Simulation summary

1. ordered In0.875Al0.125P in #216: PET-MAD-S 1.6+D3(BJ) (machine-learned potential) empirical Vickers hardness estimate 4.786 GPa, longitudinal wave speed cL in a polycrystal 4.930 km s⁻¹, isotropic aggregate VS 2.643 km s⁻¹, Debye temperature derived from elastic moduli 301.9 K
2. ordered AlSi0.25Ge0.75P in #8: hybrid DFT (HSE06) empirical Vickers hardness estimate 7.935 GPa, longitudinal wave speed cL in a polycrystal 7.055 km s⁻¹, isotropic aggregate VS 4.104 km s⁻¹, Debye temperature derived from elastic moduli 489.9 K